First-principles data

[hybrid DFT (HSE06)] NaAlPH (P6_3mc), neutral interstitial Cu, 72-atom cell (remark: doubtful: the k-mesh, or the interpolation on it, may be too coarse): calculated width of the largest electronic gap close to EF = 2.733 eV
[hybrid DFT (HSE06)] intermetallic Pd5Au (010) surface (C2/m), 8.3 Å film: work function = 4.61 eV
[SCAN0] Cd2Zn5S6Se (R3m), neutral S vacancy (site 5 of 6), 42-atom cell: calculated width of the largest electronic gap close to EF = 2.288 eV, calculated E_gap (HOMO-LUMO) = 2.288 eV
[DFT (PBEsol)] intermetallic Au3Cu2Zn3 (P-62m): wavenumber of the lowest-lying optical phonon at the Brillouin zone centre (negative if imaginary) = 51.00 cm⁻¹
[DD-r²SCANH] wurtzite BeO, Ru substituting for Be, 25% Ru: calculated E_gap (HOMO-LUMO) = 3.006 eV
[HISS] Ga4SiO8 (001) surface (C2/m), 7.5 Å film (remark: doubtful: it includes the strain energy of another functional's geometry): specific surface energy = 1.47 J/m²
[vdW-DF] Ca5Mg3C16 (Fmmm) (remark: doubtful: it includes the strain energy of another functional's geometry): enthalpy of formation = -0.09 eV atom⁻¹
[HSEsol] palladium nickel selenide (Pd2NiSe4) (Imma), neutral Ni vacancy, 28-atom cell: DOS near EF (about ±0.4 eV) = 0.401 states/eV per atom
[hybrid DFT (HSE06)] intermetallic W4Ag (I4/m), Mg substituting for Ag, 1 in 5: substitution energy = -1.05 eV
[DD-r²SCANH] Li2MgGeTe4 (I-4), neutral Ge vacancy, 32-atom cell: calculated width of the largest electronic gap close to EF = 1.474 eV, calculated E_gap (HOMO-LUMO) = 1.474 eV
[r²SCAN+rVV10] dugganite-type Pb3Zn3V2TeO14, Sb substituting for Pb, 1 in 6: calculated width of the largest electronic gap close to EF = 1.935 eV, calculated E_gap (HOMO-LUMO) = 0.690 eV [experiment: undoped Pb3Zn3V2TeO14 (trigonal, P321): band gap = 3.68 eV]
[DFT (PBEsol)] titanium iridium germanide (Ti3Ir2Ge3) (P-62m), neutral Ge vacancy, 24-atom cell, from the pure elements: ΔEf = 2.43 eV
[r²SCAN-L] Y2ScZn (P4mm), (110) surface, 12.1 Å film: DOS near EF (about ±0.2 eV) = 1.535 states/eV per atom
[hybrid DFT (HSE06)] Pb4AsI5 (100) surface (C2/m), 9.6 Å film: VBM depth below vacuum = 5.26 eV
[DFT (PBEsol)] intermetallic Mg2NiAg (P4/mmm) (remark: without LO-TO splitting): highest Γ-point phonon frequency = 290 cm⁻¹
[rev-vdW-DF2] In6TeS3Se2 (Cm), two-dimensional crystal, 2 layers (remark: doubtful): VBM depth below vacuum = 6.06 eV
[hybrid DFT (HSE06)] In4P3As (R3m): calculated minimum direct energy gap = 1.007 eV
[r²SCAN+rVV10] intermetallic MoRhCo2 (11-20) surface (P3m1), 6.6 Å film (remark: doubtful: it includes the strain energy of another functional's geometry): specific surface energy = 2.72 J/m²
[optB88-vdW] zirconium tantalum selenide (Zr3TaSe8) (C2/m), two-dimensional crystal, 2 layers: work function = 5.30 eV
[DFT (r2SCAN)] Ga7AlSiAs7 (P1), close pair: calculated width of the largest electronic gap close to EF = 1.098 eV, calculated E_gap (HOMO-LUMO) = 0.000 eV
[r²SCAN0] magnesium cadmium selenide (MgCd5Se6) (R3): calculated width of the largest electronic gap close to EF = 2.807 eV, calculated E_gap (HOMO-LUMO) = 2.807 eV
[hybrid DFT (HSE06)] CoTi2S4 (C2/m): calculated band gap = 0.00 eV
[PBEsol+D3(BJ)] MgCd2STe2 (010) surface (Cm), 8.8 Å film (remark: doubtful: it includes the strain energy of another functional's geometry): specific surface energy = 0.57 J/m²
[DFT-LDA] intermetallic ScAl2 (11-20) surface (P6/mmm), 6.7 Å film: DOS near EF (about ±0.2 eV) = 0.711 states/eV per atom